Compound; Space group; Theory; Result
tetragonal Ir2OsTi2Ge2; I-42d, No. 122; r2SCAN meta-GGA; "density ρ 12.56 g cm⁻³; ΔE vs. competing phases 19 meV atom⁻¹; cohesive energy per atom 6.34 eV/atom"
tetragonal HgNa6Te3; I4/mmm, No. 139; r2SCAN+rVV10; "density ρ 4.01 g cm⁻³; ΔE vs. competing phases 36 meV atom⁻¹; cohesive energy per atom 2.46 eV/atom"
orthorhombic CuRuGe2; Pmn2_1, No. 31; r2SCAN meta-GGA; "density ρ 8.75 g cm⁻³; ΔE vs. competing phases 124 meV atom⁻¹; cohesive energy per atom 4.57 eV/atom; D(EF) 0.45 per eV per atom"
CsK2TaSe4; Ama2; r2SCAN+rVV10; "density ρ 4.05 g cm⁻³; ΔE vs. competing phases 30 meV atom⁻¹; cohesive energy per atom 4.02 eV/atom"
triclinic W7MnO24; P-1, No. 2; r2SCAN+U; "density ρ 6.83 g cm⁻³; ΔE vs. competing phases 91 meV atom⁻¹"
Ta19C20; I4/m; r2SCAN meta-GGA; "density ρ 13.83 g cm⁻³; ΔE vs. competing phases 52 meV atom⁻¹; cohesive energy per atom 8.36 eV/atom; D(EF) 0.26 per eV per atom"
tetragonal Be4CdTe5; I-4m2, No. 119; r2SCAN+rVV10; "density ρ 5.32 g cm⁻³; ΔE vs. competing phases 34 meV atom⁻¹; cohesive energy per atom 3.38 eV/atom"
rhombohedral ZnRu; R-3m, No. 166; r2SCAN meta-GGA; "density ρ 9.97 g cm⁻³; ΔE vs. competing phases 145 meV atom⁻¹; cohesive energy per atom 3.86 eV/atom; D(EF) 0.79 per eV per atom"
monoclinic LiNb2O4H; P2_1/m, No. 11; r2SCAN meta-GGA; "density ρ 5.65 g cm⁻³; cohesive energy per atom 5.85 eV/atom"
hexagonal La5Te3; P6_3/mcm, No. 193; r2SCAN+rVV10; "density ρ 6.96 g cm⁻³; ΔE vs. competing phases 45 meV atom⁻¹; cohesive energy per atom 4.90 eV/atom; D(EF) 0.58 per eV per atom"
tetragonal SnPt5Sb; P4/mmm, No. 123; r2SCAN meta-GGA; "density ρ 16.40 g cm⁻³; ΔE vs. competing phases 29 meV atom⁻¹; cohesive energy per atom 5.23 eV/atom; D(EF) 0.42 per eV per atom"
hexagonal Hf2BBi; P6_3/mmc, No. 194; r2SCAN+rVV10; "density ρ 12.61 g cm⁻³; ΔE vs. competing phases -14 meV atom⁻¹; cohesive energy per atom 6.14 eV/atom; D(EF) 0.47 per eV per atom"
Tl8Ru8O27; P-4m2; r2SCAN meta-GGA; "density ρ 8.90 g cm⁻³; ΔE vs. competing phases -4 meV atom⁻¹; cohesive energy per atom 4.40 eV/atom; D(EF) 0.28 per eV per atom"
tetragonal TiHf2Te2; I4/mmm, No. 139; r2SCAN+D4; "density ρ 8.94 g cm⁻³; ΔE vs. competing phases 10 meV atom⁻¹; D(EF) 0.38 per eV per atom"
MgVO2; R-3m; r2SCAN meta-GGA; "density ρ 4.67 g cm⁻³; ΔE vs. competing phases 17 meV atom⁻¹; cohesive energy per atom 5.62 eV/atom"
rhombohedral Ta2Hf3C5; R-3m, No. 166; r2SCAN meta-GGA; "density ρ 13.39 g cm⁻³; ΔE vs. competing phases 2 meV atom⁻¹; cohesive energy per atom 8.29 eV/atom; D(EF) 0.23 per eV per atom"